Calculated properties

HSE06 on r2SCAN geometries predicts that an O atom (bonded to 2 Ga and 1 Zn; to 2 Ga and 2 Zn without the defect; 3.96 Å from the defect) at interstitial H (charge -1; as H on metal; nearest metals In at 1.8 Å, In at 1.9 Å, Zn at 2.8 Å, Zn at 3.0 Å and Zn at 3.3 Å) in underdense amorphous InGaZnO4 of density 5.24 g/cm³ (remark: such values missed their lab check; a learned potential made the glass; usually not the lowest form at this charge; includes a lasting rearrangement of the glass) has a quadrupole coupling C_Q of ¹⁷O of 5.67 MHz.